Crystal  System  Functional  Remark  Result
reaction Ru(EtCp)(dmpd)* → Ru(EtCp)* + dmpd* on Ru(0001)  dmpd: 2,4-dimethylpentadienyl  harmonic transition-state theory on RPBE//rev-vdW-DF2  an adsorbed state has a lower form, perhaps behind a barrier; only an estimate, as no saddle converged; the reactant is unbound in this method, so this means little  log10 of the forward rate coefficient in s⁻¹ at 200 °C 3.7; log10 of the forward rate coefficient in s⁻¹ at 300 °C 5.3; log10 of the forward rate coefficient in s⁻¹ at 400 °C 6.3
S diffusion along the Σ5 (310)[001] symmetric tilt grain boundary in fcc Cu  -  RPBE  the same calculation in r2SCAN missed its lab check  activation energy for diffusion along [001] (including any defect formation energy) 0.58 eV; activation energy for diffusion along [1-30] (including any defect formation energy) 0.95 eV; change in diffusion activation energy from bulk to boundary (direction of lowest activation energy) -0.70 eV; minimum Q_gb plus segregation energy, relative to lattice diffusion -1.55 eV
amorphous Al2O3 with 7.2 OH per 100 Å² of surface  Mo(CO)6 adsorbed on a full inhibitor layer of butylamine (bound by BuNH2 + OH* → C4H10N* + H2O; 3.6 per nm²), in-plane cell area 1.11 nm²  r²SCAN+rVV10  not checked against measurements; one patch of a glass that a learned potential made; the slab has a lower form  adsorption energy for molecular (undissociated) adsorption, negative if favorable -0.55 eV
amorphous In-Ga-Zn oxide (In:Ga:Zn = 1:3:6)  O atom (bonded to 1 In, 1 Ga and 1 Zn; 3.21 Å from the defect) at an O vacancy holding one H (charge -1; as H on metal; the missing O was bonded to 1 Ga and 3 Zn; nearest metals Ga at 1.8 Å, Zn at 1.9 Å, Zn at 2.2 Å, Zn at 2.6 Å and Zn at 3.3 Å)  HSE06 on r²SCAN geometries  such values missed their lab check; a learned potential made the glass; metals trap two of the electrons, and in HSE06 such forms are almost never as stable as charge +1  nuclear quadrupole coupling constant C_Q of ¹⁷O 5.61 MHz
one Ga atom on free-standing graphene with a four-atom vacancy (one C plus its three nearest neighbours removed) whose 6 rim atoms each carry one H  TS for passing through the sheet  r²SCAN+rVV10  -  magnitude of z relative to the sheet midplane 0.00 Å; Ga Bader charge 0.72 e; Hirshfeld spin moment of Ga 0.09 μB; net spin moment 1 μB; d_min(Ga–C) 2.08 Å; sheet deformation energy 1.81 eV
a-In–Ga–Zn–O with cation ratio In:Ga:Zn = 5:1:3  O atom (bonded to 3 In and 1 Ga; to 2 In and 1 Ga without the defect; 1.91 Å from the defect) at interstitial H (charge -1; as a hydroxyl; nearest metals In at 2.4 Å, In at 2.6 Å, In at 2.6 Å, Ga at 2.7 Å and In at 3.0 Å)  DFT-r2SCAN  not checked against measurements; a learned potential made the glass; the structure isn't a minimum in HSE06; it may ionize in a larger cell; metals trap two of the electrons, and in HSE06 such forms are almost never as stable as charge +1; without the cell's charged background, about 0.2 eV higher per unit of positive charge; with the core hole its sign may differ  initial-state O 1s core-level binding energy shift relative to the O average in the defect-free film -0.20 eV; initial-state O 1s core-level binding energy shift relative to the same atom in the defect-free structure -0.04 eV
amorphous SiO2 on (001) β-Ga2O3  Ga atom (bonded to 5 O at 1.87 to 2.04 Å; 1.2 Å into the β-Ga2O3 from the interface) in a stack  PBEsol ΔSCF on HSE06 geometries  atoms' shifts narrowly missed their lab check; one small model of the interface  Ga 2p BE shift vs. the mean BE inside β-Ga2O3 0.47 eV; initial-state part of the Ga 2p shift (relative to the mean line inside the β-Ga2O3) 0.28 eV; final-state (screening) part of the Ga 2p shift (relative to the mean line inside the β-Ga2O3) 0.19 eV
La-doped InGaZnO4 (R3m, 25% of Zn sites substituted, 3.1×10²¹ cm⁻³)  periodically doped crystal, Ga and Zn segregated by layer, neutral dopants, cell held at the pristine r2SCAN size and shape, no spin-orbit interaction  LAK on r²SCAN geometries  not checked against measurements  CBM shift upon doping, with host-core alignment 0.084 eV; spectral weight retained by the conduction band edge 87 %; CBM weight on La 2.3 %